Q: What does r²SCAN give for Mo1 O5 V1 (space group No. 85)?
A: The magnetic moment per atom is 0.14 Bohr magnetons per atom.

Q: What does LDA give for ordered Sn₀.₅Ge₀.₅ (space group No. 186)?
A: The minimum optical phonon frequency ω_min at the Γ point (imaginary modes negative) is 33.84 cm-1.

Q: What does r²SCAN give for Co1 Ge4 Ni1 Pt2 (space group No. 6) (+1.6% uniaxial deformation along [100], cell otherwise fixed)?
A: The density of states within about 0.2 eV of the Fermi energy is 0.353 states/eV per atom, the strain-induced change in total energy is 2.872 meV atom⁻¹ and the σ_uniaxial (tensile > 0) is 3.945 GPa.

Q: What does MS2 give for Cd1 S2 Sn1 (space group No. 123) (+3% uniaxial strain parallel to [100])?
A: The density of states within about 0.2 eV of the Fermi energy is 0.169 states/eV per atom and the mean Fermi speed is 6.563 10⁵ m/s.

Q: What does GGA-PBE give for C3 Sn1 (space group No. 115) (+1.6% uniaxial strain parallel to [001])?
A: The mean transverse normal strain is -0.402 %.

Task: estimate the GGA-PBE result for Ca2BiNbO6 (space group P4/mmm) (remark: doubtful).
Answer: density of states within about 0.2 eV of the Fermi energy 0.143 states/eV per atom

Q: What does MACE-MPA-0 (machine-learned potential) give for B7 In1 N7 P1 (space group No. 44) (remark: doubtful: it includes the strain energy of another functional's geometry)?
A: The formation energy per atom is 0.02 eV per atom.

Q: What does GGA-PBE give for In1 O4 Ta1 (space group No. 65) (biaxially strained by +2% in the (100) plane)?
A: The calculated lowest direct bandgap is 2.384 eV.

Task: estimate the r²SCAN+D3(BJ) result for ordered Sb₂Se₀.₅Te₂.₅ (space group No. 1) (biaxially strained by +2% in the (100) plane).
Answer: calculated lowest direct bandgap 0.310 eV

Task: estimate the GGA-PBEsol result for vacancy-ordered double perovskite Cs₂PtCl₆.
Answer: a 10.20 Å, calculated density 4.221 g/cc, avg. NN distance rNN 2.609 Å, shortest Cl nearest-neighbour distance 2.323 Å and largest Cl–ligand distance in the first coordination shell 2.323 Å
In the lab, it shows a = 10.2 Å (K2PtCl6 type) and a density of 4.197 g/cm³.

Q: What does GGA-PBEsol give for Ga2 Se4 Sr1 (space group No. 66) (biaxially strained by -1.2% in the (010) plane)?
A: The electron effective mass m* is 0.32 m₀.

Task: estimate the PW91 result for gamma-Ni (ferromagnetic).
Answer: magnetic moment per atom 0.61 Bohr magnetons per atom
Measurements on Ni (Fm-3m) find a saturation moment per atom of 0.6 μB (bulk value).